amorphous gallium zinc oxide with an atomic Ga:Zn ratio of 5:1, Ga atom (bonded to 5 O; 2.71 Å from the defect) at interstitial H (charge -1; as a hydroxyl; nearest metals Ga at 2.4 Å, Ga at 2.6 Å, Zn at 2.6 Å, Ga at 2.7 Å and Zn at 2.9 Å) by r²SCAN (remark: such values missed their lab check; a learned potential made the glass; metals trap two of the electrons; includes a lasting rearrangement of the glass) → C_Q(⁷¹Ga) -25.5 MHz, quadrupole asymmetry parameter η 0.36
amorphous gallium zinc oxide with an atomic Ga:Zn ratio of 2:1, Ga atom (bonded to 4 O; 2.99 Å from the defect) at interstitial H (charge -1; as a hydroxyl; nearest metals Ga at 2.5 Å, Zn at 2.5 Å, Zn at 2.5 Å, Ga at 3.0 Å and Ga at 3.0 Å) by r²SCAN (remark: such values missed their lab check; a learned potential made the glass; metals trap two of the electrons; includes a lasting rearrangement of the glass) → C_Q(⁷¹Ga) -16.4 MHz, quadrupole asymmetry parameter η 0.79
amorphous indium gallium oxide with an atomic In:Ga ratio of 1:2, Ga atom (bonded to 5 O; to 6 O without the defect; 2.31 Å from the defect) at an O vacancy (charge 0; the missing O was bonded to 3 Ga; nearest metals Ga at 1.6 Å, Ga at 1.7 Å, Ga at 2.3 Å, Ga at 2.9 Å and Ga at 3.1 Å) by r²SCAN (remark: such values missed their lab check; a learned potential made the glass) → C_Q(⁷¹Ga) -16.0 MHz, quadrupole asymmetry parameter η 0.69
amorphous oxide with a metal composition of In:Ga:Zn = 1:4:1, Ga atom (bonded to 4 O at 1.81 to 1.90 Å) (the highest in coupling of 3 such), pristine, quenched model 6 by LAK on r²SCAN geometries (remark: such values missed their lab check; a learned potential made the glass) → C_Q(⁷¹Ga) 15.3 MHz
amorphous indium gallium oxide with an atomic In:Ga ratio of 1:5, Ga atom (bonded to 5 O; 3.75 Å from the defect) at an O vacancy holding one H (charge -1; as H on metal; the missing O was bonded to 3 Ga; nearest metals Ga at 1.4 Å, Ga at 1.9 Å, Ga at 2.0 Å, Ga at 3.2 Å and Ga at 3.5 Å) by HSE06 on r²SCAN geometries (remark: such values missed their lab check; a learned potential made the glass; metals trap two of the electrons, and in HSE06 such forms are almost never as stable as charge +1; the sign means little, as η is near 1) → C_Q(⁷¹Ga) -11.2 MHz
amorphous oxide with a metal composition of In:Ga:Zn = 1:3:6, Ga atom (with a share of the trapped electrons; neighbours O at 1.86, 1.91 and 1.93 Å; nearest metal Ga at 2.43 Å; 2.82 Å from the defect) at an O vacancy holding one H (charge -1; as H on metal; the missing O was bonded to 1 Ga and 3 Zn; nearest metals Zn at 1.9 Å, Zn at 2.0 Å, Ga at 2.1 Å, Zn at 2.7 Å and Ga at 2.8 Å) by LAK on r²SCAN geometries (remark: such values missed their lab check; a learned potential made the glass; metals trap two of the electrons, and in HSE06 such forms are almost never as stable as charge +1) → C_Q(⁷¹Ga) 22.9 MHz, quadrupole asymmetry parameter η 0.21